First-principles data

Compound	Space group	System	Theory	Remark	Result
gaseous ZrH3Cl	-	name: chlorotrihydridozirconium	binary-encounter-Bethe (BEB) theory on Hartree-Fock orbitals with an ωB97M-V threshold	not checked against measurements; Hartree-Fock's electronic state may differ from DFT's	total electron-impact ionization cross section at 100 eV 8.53 Å²; total electron-impact ionization cross section at 200 eV 6.54 Å²; total electron-impact ionization cross section at 500 eV 3.74 Å²; total electron-impact ionization cross section at 1000 eV 2.25 Å²
beta-Ga2O3	C2/m	Te on O's site, on the O site with 3 Ga neighbours at a mean 1.91 Å, net spin 1 μB at charge +3 and 0 μB at charge +2	r2SCAN + one-dimensional multiphonon theory with HSE06 coupling	one charge is never the lowest (negative U); other routes probably dominate; such values missed their lab check badly, and real capture can be far faster	direct multiphonon capture cross-section at 300 K (electron capture at charge +3) 2.3e-21 cm²
substitutional N on the O site in amorphous In-Ga-O (In:Ga = 1:2)	-	O site with nearest neighbors before doping at 1.93, 1.95, 1.97 Å (Ga) and 2.15 Å (In), E_C − E_F = 0, energies referred to ½N₂ and ½O₂	HISS	a learned potential made the glass; not checked against measurements, and a related check on crystals missed; one site in one model; may include the glass's own relaxation; includes a lasting rearrangement of the glass	formation energy (charge +1) 6.25 eV
hydroxylated monoclinic ZrO2(-111), with 4.5 bridging OH per nm²	-	reaction HfCp2Me2 → Hf(C5H5)2Me* + Me* (HfCp2Me2 = bis(cyclopentadienyl)dimethylhafnium), 1.33 nm² cell, gas at 10 Pa	transition-state theory on HSE06-D3(BJ)//r2SCAN+rVV10	r2SCAN+rVV10 missed its lab check on sticking probabilities; a lower path may exist; includes a rearrangement of the surface; with estimated vibrations	log10 of the rate constant of the reaction from the adsorbed state in s⁻¹ (250 °C) 6.5
amorphous oxide with a metal composition of In:Ga:Zn = 10:1:1	-	In atom (bonded to 6 O; 3.64 Å from the defect) at interstitial H (charge +1; as a hydroxyl; nearest metals Ga at 2.4 Å, In at 2.6 Å, In at 2.9 Å, In at 3.1 Å and In at 3.3 Å)	r2SCAN	such values missed their lab check, which had only other elements; a learned potential made the glass; includes a lasting rearrangement of the glass	quadrupole coupling C_Q of ¹¹⁵In 178 MHz; field-gradient asymmetry η 0.70
fluorinated (1̄11)-oriented slab of monoclinic HfO₂ with 18.3 × 10¹⁴ fluorine atoms per cm²	-	ligand transfer F* + GeCl4 → Cl* + GeFCl3, which hands Cl to a top Hf atom (originally bonded to 5 F and 3 O), 1.31 nm^2 surface supercell	RPBE//r2SCAN+rVV10	not checked against measurements; the starting site has a lower form; the surface is metastable, as it has a lower form	adsorption energy before reaction (negative if bound) 0.34 eV; reaction energy (from the separated reactants to the adsorbed products, before desorption) 1.70 eV; reaction energy (from the separated reactants to the separated products, in the surface's lowest form found) 0.66 eV
amorphous SiO₂ film surface with an areal OH density of 4.1/nm²	-	reaction [C4H9O3P]H* + Hf(MeCp)2Me(OMe) → [C4H9O3P]Hf(MeCp)2(OMe)* + CH4 (Hf(MeCp)2Me(OMe) = methoxo(methyl)bis(methylcyclopentadienyl)hafnium) at a full inhibitor layer of butylphosphonic acid (bound by BuPO3H2 + OH* → PC4H10O3* + H2O; 3.4 per nm²), simulation cell cross-section 1.45 nm²	r2SCAN+rVV10	not checked against measurements; a spectator ligand has slipped on or left its metal; one patch of a glass that a learned potential made; the slab has a lower form	reaction energy (from the separated reactants to the adsorbed products) -2.10 eV
clean (100)-oriented TiN surface	-	RuO4 adsorbed on a full inhibitor layer of pyrrole (bound by pyrrole → C4H4N* + ½ H2; 3.9 per nm²), simulation cell cross-section 1.78 nm²	transition-state theory on r2SCAN+rVV10	not checked against measurements; the inhibitors move aside, over an unknown barrier; with estimated vibrations	Arrhenius activation energy of molecular desorption (250 °C) 5.45 eV; log10 of the prefactor of molecular desorption in s⁻¹ (250 °C) 17.8; log10 of the rate constant of molecular desorption in s⁻¹ (150 °C) -47.2; log10 of the rate constant of molecular desorption in s⁻¹ (250 °C) -34.8; log10 of the rate constant of molecular desorption in s⁻¹ (350 °C) -26.3
clean (111) surface of copper	-	butanethiol adsorbed, 0.88 nm² periodic slab, gas held at 10 Pa	transition-state theory on r2SCAN+rVV10	-	log10 of the equilibrium fractional coverage by the intact molecule, ignoring reactions (250 °C) -2.7
wurtzite BeO	-	Ru on the Be site	DD-RSH-CAM	a further charge may be stable; the carriers may be the host's own; a charge may not be stable	highest stable charge 3 e
N2H4 adsorbed on bare α-Al2O3(0001)	-	coverage 0.73 per nm², intact	r2SCAN+rVV10	-	shortest bond from adsorbate N to surface Al 1.96 Å; largest change in N-N bond length on adsorption 0.041 Å; largest change in N-H bond length on adsorption 0.012 Å
free-standing (001) slab of polar orthorhombic (Pca21) Hf₀.₅Zr₀.₅O₂ with 6 cation layers	-	each surface loses 1 O per 26 Å² cell and gains 2 F per atom lost, polar direction c, Hf and Zr ordered in alternate layers, face polarities refer to the film as cut	r2SCAN+rVV10	not checked against measurements; the film left that phase as it relaxed, and what it became depends on the search	excess energy per surface area (mean of both faces, relative to the crystal and free HF and H2O at 0 K) 0.206 J/m²; energy relative to the bulk monoclinic (P21/c) phase and free HF and H2O at 0 K 95.9 meV per cation; vacuum level at the polarization's positive face minus that at its negative face -0.16 eV
AlNi	Pm3̄m, cubic	suspended (100)-oriented film, 0.72 nm in thickness,, 5 atomic layers, Al-terminated on both sides, ordered O adlayer of 6.1 atoms/nm² on the top surface	RPBE on rescaled r2SCAN geometries	not checked against measurements	adsorption energy per O atom (against ½ O2, negative if bound, without zero-point energy) -3.56 eV
CH₃Cl* → CH₃* + Cl* on the N-terminated ε-TaN(101̄1) surface	-	-	harmonic transition-state theory on RPBE//rev-vdW-DF2	-	log10 of the forward rate constant in s⁻¹ (200 °C) 12.5; log10 of the forward rate constant in s⁻¹ (300 °C) 12.7; log10 of the forward rate constant in s⁻¹ (400 °C) 12.9; log10 of the backward rate constant in s⁻¹ (300 °C, per site at unit coverages) -9.5; log10 of the reaction probability per collision from the gas (300 °C) 0.0
amorphous Si₂N₂O surface terminated with 1.7 NH₂, 3.4 OH and 3.4 NH groups per nm²	-	reaction N-H* + Si2H6 → N-SiH2(SiH3)* + H2, simulation cell cross-section 1.18 nm²	rev-vdW-DF2//r2SCAN+rVV10	not checked against measurements; its edge-sharing tetrahedra may be unusually reactive; one patch of a glass that a learned potential made; the slab has a lower form	reaction energy (from the separated reactants to the adsorbed products) -0.39 eV; reaction energy (from the separated reactants to the separated products) -0.41 eV
interstitial F in amorphous In-Ga-Zn oxide (In:Ga:Zn = 2:1:1)	-	at a site where it rests at charge -1 as a fluoride ion, with F bonded to In at 2.15 Å, Zn at 2.19 Å, Ga at 2.28 Å, In at 2.61 Å, Fermi level at the conduction band minimum, against ½F2	HISS	a learned potential made the glass; not checked against measurements; one site in one model	formation energy (charge -1) -3.77 eV
the gas-phase reaction Ti(NEt2)(OMe)3 → Ti(NEt2)(OMe)2 + OMe	-	-	ωB97M-V//PBE0-D3(BJ)	not checked against measurements; unsure, as CCSD(T) disagrees	bond dissociation enthalpy at 298 K 381.3 kJ/mol; Gibbs energy of reaction at 298 K and 1 bar 330 kJ/mol; Gibbs energy of reaction at 500 K and 1 bar 292 kJ/mol; Gibbs energy of reaction at 700 K and 1 bar 255 kJ/mol
Ru(0001), with a full layer of H in fcc hollows	-	band of the up-and-down vibration of H bonded to three Ru (16 modes per cell), supercell cross-section 1.0 nm²	PBEsol	such values missed their lab check in r2SCAN+rVV10	harmonic wavenumber (intensity-weighted mean) 1190 cm-1
bulk YF3	Pnma	etch reaction YF3(s) + 2 Hhfac(g) → YF(hfac)2(g) + 2 HF(g)	RPBE//r2SCAN+rVV10	only r2SCAN+rVV10 has a lab check's verdict	overall reaction energy per atom removed 1.72 eV
Al/W co-substituted Hf₀.₅Zr₀.₅O₂ (monoclinic, P21/c) with cation fractions of 6.25% and 3.12%, respectively	-	σ = 0, single SQS configuration, Zr₁₅Hf₁₄Al₂WO₆₄	LDA	-	mean static permittivity (at fixed strain) 18.9; lowest principal static permittivity (at fixed strain) 15.6; middle principal static permittivity (at fixed strain) 19.7; highest principal static permittivity (at fixed strain) 21.5
amorphous Si₃N₄ network	-	reaction Si-N + NH3 → Si-NH2 + H-N of one molecule with one Si-N bond, local geometry of one site picked for low-energy transition and final states: 1.65 Å bond from the attacked Si (4 N ligands) to the leaving N (bound to 3 Si, angles to the bond 118° and 132°)	PBE0-D3(BJ) on r2SCAN+rVV10 geometries	a learned potential made the glass	calculated gap of the cell at Γ (before the molecule comes) 4.89 eV; calculated gap of the cell at Γ (with the molecule beside it, before it reacts) 5.06 eV
pseudomorphic Fe on Ru(0001)	-	-	r2SCAN+rVV10	-	lower principal misfit strain (positive if stretched) (against its own bcc (110)) -5.5 %; higher principal misfit strain (positive if stretched) (against its own bcc (110)) 15.7 %; biaxial misfit strain (positive if stretched) (against fcc (111) at the same volume per atom) 6.0 %
single Ru impurity in OSG (SiCOH) with a CH3/Si ratio of 1	-	q = +1 e, Fermi level in mid-gap, arithmetic mean over the global-minimum sites of the cells	HSE06 on r2SCAN geometries	not checked against measurements; the glass is a bond-switching model	solution energy (against a free Ru atom) -0.85 eV
La/Ta co-doped tetragonal ZrO₂ (P42/nmc) with 6.25% La and 6.25% Ta on the cation sites	-	σ = 0, single SQS configuration, Zr₂₈La₂Ta₂O₆₄	r2SCAN+rVV10	-	volume per cation site 34.28 Å³
O–Si bond scission of SiO* to O* + Si* over Rh(111)	-	-	harmonic transition-state theory on rev-vdW-DF2	this method missed its lab check on barriers	log10 of the forward rate constant in s⁻¹ (200 °C) 1.5; log10 of the forward rate constant in s⁻¹ (300 °C) 3.4; log10 of the forward rate constant in s⁻¹ (400 °C) 4.7; log10 of the backward rate constant in s⁻¹ (300 °C, per site at unit coverages) 7.1; log10 of the reaction probability per collision from the gas (300 °C) 0.0
a-InGaZnO₄ at a low density of 4.75 g/cm³	-	In atom (bonded to 5 O; 3.05 Å from the defect) at interstitial H (charge -1; as H on metal; nearest metals In at 1.8 Å, Ga at 3.0 Å, Ga at 3.0 Å, In at 3.0 Å and Zn at 3.1 Å)	r2SCAN	such values missed their lab check, which had only other elements; a learned potential made the glass; usually not the lowest form at this charge	quadrupole coupling C_Q of ¹¹⁵In 303 MHz; field-gradient asymmetry η 0.13
amorphous SiBCN containing 8 atomic percent hydrogen (modeled as Si₂₈B₂₄N₅₄C₈H₁₀)	-	one NH3 molecule	r2SCAN+rVV10	not checked against measurements; the glass is a bond-switching model; for the intact gas, which may also react with the glass; in some cells counted from a lower form of the glass	solution energy at the lowest site (from the free gas, negative if bound, median over 5 cells) -1.41 eV; solution energy at the lowest site with zero-point energy (from the free gas, negative if bound, median over 5 cells) -1.25 eV
CTa	Fm3̄m, cubic	random substitution of carbon by sulfur, c = 12.0/100 per lattice site, or 24% relative to C sites only, static ions, directional average	PBEsol + Kubo-Greenwood	not checked against measurements	residual resistivity 95.7 μΩ cm; residual resistivity per defect concentration 8.0 μΩ cm per % of sites
rutile-phase TiO₂ containing 1 Al and 1 Ta in place of Ti atoms per 8 formula units	-	lowest-energy arrangement considered, 0% biaxial epitaxial strain, (001) film, space group Cm, ideal rutile axes ordered a ≤ b, single-domain state at 0 K with strain held fixed	r2SCAN+rVV10 with PBEsol's Born charges and ε∞	this method missed its lab check; the cell is polar, so this may be a frozen ferroelectric's response; r2SCAN+rVV10 missed a lab check of how strain shifts anatase's soft mode; undoped rutile TiO2 comes out much too soft	polarization induced by 1 MV/cm (normal to the film, in the softer sense) 8.07 μC/cm²; energy density stored at 1 MV/cm (normal to the film, in the softer sense) 4.05 J/cm³
(0001) face of SiC (4H polytype) in which every outermost silicon atom carries one hydrogen atom	-	O atom (in OH; bonded to H, and to Si of the surface; donating an H bond to O) of reacted H2O2 (split into OH (with H from the slab, on Si) and H2O (with no bond to the surface)), areal coverage of 1.02 per square nanometer	HSE06 ΔSCF on r2SCAN+rVV10 geometries	other products may be lower	core-level O 1s binding energy (from the vacuum level of the adsorbate-free surface, calibrated to one measured line) 536.51 eV
(Ca, Hf)-codoped w-AlN with Ca on 16.7% and Hf on 16.7% of cation sites	-	(0001) layer biaxially strained by +2%, one Al₃₂Ca₈Hf₈N₄₈ quasirandom cell, no configurational averaging	LDA	the same calculation in HSE06 missed its lab check	calculated band gap (counting any defect levels) 1.64 eV
Ti_5 on clean GaN(101̄0)	-	lowest total energy among the structures sampled, no cluster-surface reaction	rev-vdW-DF2	the same calculation in r2SCAN+rVV10 missed its lab check; rests on an intact structure that is metastable against reacting with the surface; the flat form isn't level	binding energy per atom against isolated adatoms (positive if bound) -0.08 eV; energy to detach one atom as an isolated adatom -0.39 eV; energy per atom relative to the bulk metal 0.61 eV; binding energy per atom against free atoms (positive if bound) 4.78 eV